DFT results

At the r2SCAN meta-GGA level, Mg1 Mn4 N5 (R-3m) shows a net magnetic moment μ of 0.00 μB per atom.

At the r2SCAN meta-GGA level, Ru3 Th1 (Cmcm) shows a net magnetic moment μ of 0.00 μB per atom.

According to r2SCAN meta-GGA, Ca3 I3 P1 (I4132) has a net magnetic moment μ of 0.00 μB per atom.

According to r2SCAN meta-GGA, Mn5Sc3Ti4O16 (P2/m) (remark: the magnetic order is undecided) has a net magnetic moment μ of 0.07 μB per atom.

At the r²SCAN+rVV10 level, Ga16 Ni7 S32 Se1 (C2/m) shows a net magnetic moment μ of 0.04 μB per atom.

According to r2SCAN meta-GGA, N5 Pa4 Te3 (Cmcm) has a net magnetic moment μ of 0.00 μB per atom.

At the r²SCAN+rVV10 level, Mo6 Tc3 Tl1 (P4/nmm) shows a net magnetic moment μ of 0.00 μB per atom.

At the r2SCAN meta-GGA level, Bi1 Na3 O4 (P2/c) shows a net magnetic moment μ of 0.00 μB per atom.

At the r2SCAN meta-GGA level, Cu6 O8 Y1 (Fm-3m) shows a net magnetic moment μ of 0.06 μB per atom.

According to r2SCAN meta-GGA, N3 Y1 Zr2 (I4/mmm) has a net magnetic moment μ of 0.00 μB per atom.

At the r²SCAN+rVV10 level, B4 Tl2 Zr3 (P-3m1) shows a net magnetic moment μ of 0.08 μB per atom.

At the r2SCAN meta-GGA level, BaCu2Te2 (I4/mmm) shows a net magnetic moment μ of 0.00 μB per atom.